Computed values

When Cd2STe (space group No. 156) is calculated with PW91, the mean atomic volume is 31 Å³ per atom.